PbTe, (010) slab, approx. thickness 8 Å, Se instead of the outermost Te; HSEsol; ionization energy: 5.20 eV